Task: estimate the r2SCAN+rVV10 result for F-covered Mo(100) at a coverage of 1.3 F atoms/nm², starting from the clean surface (0.79 nm² slab cell) (remark: a rebuilt layer, which a real surface needn't reach; from a provisional projection; r2SCAN+rVV10's magnetism here may be an artefact).
Answer: arithmetic mean of the F-Mo ICOHP over added F atoms bonded to 2 Mo -2.55 eV and mean BO(F–Mo) by ICOBI, added F bonded to 2 Mo 0.29

Task: estimate the DLPNO-CCSD(T)/CBS//B3LYP-D4 plus ωB97M-V/SMD solvation result for the aqueous reaction H2O2 + H14Si9 (SMILES [SiH2]1[SiH]2[SiH2][SiH]3[SiH2][SiH]1[SiH2][SiH]3[SiH2]2) → H2O + H14OSi9 (SMILES O1[SiH]2[SiH2][SiH]3[SiH2][SiH]1[SiH2][SiH]([SiH2]2)[SiH2]3) (undissociated molecules at 1 mol/L in pure water, no explicit solvent) (remark: checked against only a few measurements).
Answer: reaction free energy at 25 °C -475.1 kJ/mol